Calculated properties

We ran PBEsol on rescaled r2SCAN geometries on a suspended (110)-oriented film, 1.82 nm in thickness, of nickel monoaluminide (Pm-3m) (9 layers of atoms, upper face decorated with ordered fluorine adatoms (8.6 nm⁻²), J ∥ [1-10], T = 300 K) (remark: not checked against measurements) and found that its width-normalised Sharvin conductance GSh/W is 20.0 G₀/nm, its ballistic electrical conductance divided by cross-section area is 0.849 ×10¹⁵ S/m², its conductance per unit cross section relative to bulk in the ballistic limit is 0.823, its conductivity relative to bulk at the same constant relaxation time is 0.665 and its ballistic conductance relative to the clean film along the same crystal direction is 0.938.